GGA-PBEsol predicts that tetragonal TiSiCN (P4/mmm) has a wavenumber of the lowest-lying optical phonon at the Brillouin zone centre (negative if imaginary) of -249.7 cm-1.
PET-OMAD-S (machine-learned potential) gives tetragonal Ga2AlAs2Sb (I-4m2) an elastic tensor component C44 of 43.90 GPa, a Voigt-Reuss-Hill Poisson ratio ν_VRH of 0.261, a Vickers hardness (empirical model) of 4.995 GPa, a polycrystalline longitudinal elastic wave velocity vl of 4.557 km s⁻¹, a S-wave velocity of the polycrystalline material of 2.593 km s⁻¹ and a Debye temperature (elastic) of 294.9 K.
GGA-PBEsol gives tetragonal LiBGeO4 (I-4) (P = 1.5 GPa) a calculated bandgap of 4.70 eV.
GGA-PBEsol gives rhombohedral ordered Sc0.5Al0.5N (R3m) a bulk modulus B0 of 166 GPa.
LDA gives tetragonal B2NP (P-4m2) (uniaxially strained by +1% along [001], zero transverse strain) an E_strain of 1.393 meV/atom and a uniaxial stress (+ tensile, − compressive) of 5.157 GPa.
GGA-PBEsol gives trigonal B3As2Sb (P3m1) an elastic tensor component C13 of 40.01 GPa, an elastic tensor component C33 of 305.3 GPa, an elastic tensor component C44 of 98.96 GPa, a Voigt-Reuss-Hill Poisson ratio ν_VRH of 0.163, a Vickers hardness (empirical model) of 16.44 GPa and a polycrystalline longitudinal elastic wave velocity vl of 6.939 km s⁻¹.
LDA gives Al4P3As (P-4m2) a one-third of the trace of the high-frequency dielectric tensor of 8.712 and a n∞ (orientational average) of 2.952.
PBE0 predicts that cubic ordered HgTe0.25Se0.75 (P-43m) has a calculated bandgap of 0.00 eV.